Simulation summary

Q: What does r²SCAN give for monoclinic V$_{10}$CuAu (C2/m) (shear strain of +4.5% between the [010] and [100] directions)?
A: The near-Fermi-level density of states (DOS, window half-width ≈ 0.4 eV) is 1.020 states/eV per atom, the E$_{strained}$ − E$_{unstrained}$ is 5.543 meV per atom and the stress in shear is 2.953 GPa.

Q: What does r²SCAN give for trigonal MoAl$_5$ (P321)?
A: The near-Fermi-level density of states (DOS, window half-width ≈ 0.4 eV) is 0.217 states/eV per atom.

Q: What does mBEEF give for orthorhombic Hf$_3$Cr$_2$In$_3$ (Immm) (ferromagnetically ordered)?
A: The near-Fermi-level density of states (DOS, window half-width ≈ 0.4 eV) is 0.696 states/eV per atom, the spin polarization near E$_F$ is -30.98 % and the maximum local spin moment is 2.685 μ_B.

Q: What does BEEF-vdW give for In2Sb2B3N7 (Imm2) (on the lattice of In2Al2B3N7)?
A: The near-Fermi-level density of states (DOS, window half-width ≈ 0.4 eV) is 0.101 states/eV per atom.

Task: estimate the LDA result for monoclinic ordered PtSSe$_{0.5}$Te$_{0.5}$ (P2$_1$/m).
Answer: near-Fermi-level density of states (DOS, window half-width ≈ 0.4 eV) 0.289 states/eV per atom

Q: What does r²SCAN give for Sn9Si7 (P3m1) (-0.75% biaxial strain in the (0001) plane)?
A: The near-Fermi-level density of states (DOS, window half-width ≈ 0.4 eV) is 0.152 states/eV per atom, the E$_{strained}$ − E$_{unstrained}$ is 1.257 meV per atom and the average in-plane stress (tensile positive) is -0.954 GPa.

Task: estimate the LDA result for trigonal W$_2$VSnTe$_8$ (P3m1).
Answer: near-Fermi-level density of states (DOS, window half-width ≈ 0.4 eV) 0.606 states/eV per atom, spin polarization near E$_F$ 3.37 % and maximum local spin moment 0.501 μ_B

Q: What does HSE06 give for Co2Cu2In2BiSb (P1) (P1 order with 50% unlike pairs)?
A: The near-Fermi-level density of states (DOS, window half-width ≈ 0.4 eV) is 0.348 states/eV per atom.